{"formula": "antiparallel HfS₂ homobilayer with the stacking sequence AbC AcB", "case": "P⊥ = 8 GPa, sites bottom → top, anions uppercase", "xc": "rev-vdW-DF2 with spin-orbit coupling", "remark": "not checked against measurements", "site-averaged interlayer electrostatic potential difference φ_upper − φ_lower [mV]": -3.8}
{"formula": "rhombohedral-stacked bilayer BN (Ab Bc from bottom to top)", "case": "P⊥ = 0.5 GPa, sites bottom → top, anions uppercase", "xc": "HSE06 on r²SCAN+rVV10 geometries", "remark": "not checked against measurements", "site-averaged interlayer electrostatic potential difference φ_upper − φ_lower [mV]": 120.2}
{"formula": "α-In₂Se₃/α-In₂Se₃ bilayer (top layer fourfold side down, bottom layer fourfold side up, stacking AcBbA BcCaB)", "case": "P⊥ = 2 GPa, sites bottom → top, anions uppercase", "xc": "HSE06 on r²SCAN+rVV10 geometries", "remark": "not checked against measurements; a layer's own planes slip at some shifts, so it may keep its form only by symmetry", "site-averaged interlayer electrostatic potential difference φ_upper − φ_lower [mV]": -0.5}